We ran HSE06+D3 on C$_{12}$H$_9$NOS$_2$ in P2$_1$/c and found that its CBM effective mass is 3.74 m_0.
When Mg2ZnHgSSe3 in Pm (at 2 GPa) is calculated with DFT (PBEsol), the CBM effective mass is 0.10 m_0.
We ran r²SCAN+rVV10 on CsRbWO4 in I-4 (on the lattice of CsRbOsO4) and found that its CBM effective mass is 0.66 m_0.
When thiourea (thiocarbamide) phase VI in Pnma (at 2 GPa) is calculated with HSE06+D3, the CBM effective mass is 1.69 m_0.
We ran r2SCAN meta-GGA on silicon(IV) oxide in Ama2 and found that its CBM effective mass is 0.56 m_0. In experiments on SiO2 (amorphous), the electron mass is 0.5 m_e (film, tunnelling effective mass, thermally grown thin oxide, Fowler-Nordheim tunnelling).
When argyrodite-type ClLi$_6$PSe$_5$ is calculated with mTASK, the CBM effective mass is 0.40 m_0.
When C2H8FN4O4P in Cc (-0.8% uniaxial strain along [001]) is calculated with r²SCAN+D3(BJ) (remark: doubtful), the CBM effective mass is 3.38 m_0.
When C$_4$H$_{15}$B$_{11}$Br$_6$Ge in P$\bar{1}$ is calculated with r²SCAN+rVV10, the CBM effective mass is 0.96 m_0.
When tungsten(IV) sulfide in P$\bar{6}$m2 (at 1.5 GPa) is calculated with GFN1-xTB (tight binding) (remark: doubtful: it relaxed to a cell whose proportions differ from the given one's by over 8%), the CBM effective mass is 0.91 m_0.
When BeCd$_3$S$_2$Se$_2$ in R3m (on the lattice of BeZn3S2Se2) is calculated with DFT (PBEsol), the CBM effective mass is 0.16 m_0.
We ran TASK on Ne in Fm-3m and found that its CBM effective mass is 0.78 m_0. In the lab, Ne (solid, Fm-3m) shows an electron mass of 0.5 m_e (from Wannier series of methyl iodide impurity, impurity absorption spectra).
We ran AM05 on HKNaP in P3m1 and found that its CBM effective mass is 0.27 m_0.
When elemental nitrogen in Cmcm is calculated with HSE06+D3 (remark: doubtful), the CBM effective mass is 2.25 m_0.
When ordered AgZnAl$_{0.5}$Ga$_{0.5}$Se$_3$ in P1 (-3% uniaxial strain along [010]) is calculated with DFT (PBEsol) (remark: doubtful: the gap is so narrow that the bands may be inverted), the CBM effective mass is 0.07 m_0.
When villiaumite (sodium fluoride) (+1.6% biaxial strain in the (001) plane, other dimensions held) is calculated with PBEsol+D3(BJ), the CBM effective mass is 0.56 m_0.
We ran DFT (PBEsol) on BGa$_2$N$_4$Sc in R3m and found that its CBM effective mass is 0.26 m_0.
When ordered GeSe$_{0.75}$Te$_{0.25}$ in Pm is calculated with rSCAN, the CBM effective mass is 0.28 m_0.
When MgC2 in P42/mnm (+1.5% biaxial strain in the (110) plane, other dimensions held) is calculated with mTASK, the CBM effective mass is 0.42 m_0.
When ordered MgBe$_2$Se$_{1.5}$Te$_{1.5}$ in P3m1 is calculated with DFT (PBEsol), the CBM effective mass is 0.37 m_0.
We ran optB88-vdW on Ba2SrTi3O9 in Cm (+4.5% shear strain between [001] and [100]) and found that its CBM effective mass is 0.88 m_0.
We ran r2SCAN meta-GGA on In3Ga2PAs4 in Cm and found that its CBM effective mass is 0.03 m_0.
We ran r2SCAN meta-GGA on Pb$_4$SSe$_4$Sr in Immm (remark: doubtful) and found that its CBM effective mass is 0.22 m_0.
When GeHfMg$_2$O$_6$ in R3 (+3.6% uniaxial strain along [0001], other dimensions held) is calculated with r2SCAN meta-GGA, the CBM effective mass is 0.46 m_0.
We ran mBEEF on CH$_7$F$_5$N$_6$O$_2$S in P$\bar{1}$ (at 1 GPa) (remark: doubtful) and found that its CBM effective mass is 8.94 m_0.
When YAuO2 in P63/mmc (-3% uniaxial strain along [11-20]) is calculated with AM05, the CBM effective mass is 0.49 m_0.
When Sr2TeI2 in R-3m is calculated with DFT-LDA, the CBM effective mass is 0.52 m_0.
When sodium metaantimonate in Cmcm (-1% uniaxial strain along [010]) is calculated with r2SCAN meta-GGA, the CBM effective mass is 0.44 m_0.
We ran HSE06+D3(BJ) on C$_4$H$_4$AlI$_3$N$_2$ in P$\bar{1}$ (on the lattice of C4H4GaI3N2) (remark: doubtful) and found that its CBM effective mass is 4.70 m_0.
We ran DFT (PBEsol) on GePb$_4$Se$_3$Te$_2$ in R$\bar{3}$m (remark: doubtful: the gap is so narrow that the bands may be inverted) and found that its CBM effective mass is 0.11 m_0.
We ran DFT (PBEsol) on palmierite-type barium orthovanadate (-2% biaxial strain in the (0001) plane) and found that its CBM effective mass is 1.98 m_0.
When nitronium nitrate (nitrogen(V) oxide) in P6$_3$/mmc (at 2 GPa) is calculated with r²SCAN+D3(BJ), the CBM effective mass is 7.71 m_0.
When GdOSi in R$\bar{3}$m is calculated with r2SCAN meta-GGA (remark: doubtful), the CBM effective mass is 0.34 m_0.